We ran RPBE//r2SCAN+rVV10 on the removal of one surface atom as H2O(g) on HfO$_{2}$ (001) facet (monoclinic, aminated, bridging NH$_{2}$ density 3.8 nm⁻², bridging OH density 3.8 nm⁻²) after an areal HCl uptake of 7.6 nm⁻² (1.05 nm² supercell) (remark: not checked against measurements; a rebuilt layer, which a real surface needn't reach; an upper bound; the starting surface has a lower form) and found that its ΔE$_{rem}$ (minimum over sites found, any ligands supplied by the surface) is 0.74 eV.
When the removal of one surface atom as CoF3(g) on initially bare CoSi2(111), ending in a Si-Co-Si trilayer, after adsorbing 3.6 F per nm² (1.10 nm² cell) is calculated with RPBE//r2SCAN+rVV10 (remark: not checked against measurements; an upper bound), the ΔE$_{rem}$ (minimum over sites found, any ligands supplied by the surface) is 6.00 eV.
When the removal of one surface atom as InCl3(g) on initially bare amorphous InGaZnO4, after replacing 3.4 O per nm² by 2 Cl each (1.16 nm² cell) is calculated with r2SCAN+rVV10 (remark: not checked against measurements; a rebuilt layer, which a real surface needn't reach; an upper bound; one patch of a glass that a learned potential made), the ΔE$_{rem}$ (minimum over sites found, any ligands supplied by the surface) is 4.47 eV.
When the removal of one surface atom as H2O(g) on OH-terminated amorphous SiO$_{2}$ (restructured, HCl uptake of 4.1 molecules nm⁻²) (1.45 nm² supercell) is calculated with r2SCAN+rVV10 (remark: not checked against measurements; a rebuilt layer, which a real surface needn't reach; an upper bound; one patch of a glass that a learned potential made), the ΔE$_{rem}$ (minimum over sites found, any ligands supplied by the surface) is 0.90 eV.